We ran r2SCAN on Br on N's site in Al7BN8 (Cm) (an ordered alloy, on the 2a site with 1 B + 3 Al neighbours at a mean 1.83 Å) (remark: this charge state isn't settled) and found that its distance between Br and its nearest neighbor Al in the +2 charge state is 2.29 angstrom, its distance of the Br atom from the lattice site, charge +2 is 0.15 angstrom, its distance between Br and its nearest neighbor Al in the 0 charge state is 2.29 angstrom, its distance of the Br atom from the lattice site, charge 0 is 0.06 angstrom, its distance between Br and its nearest neighbor B in the -2 charge state is 1.90 angstrom and its distance of the Br atom from the lattice site, charge -2 is 1.79 angstrom.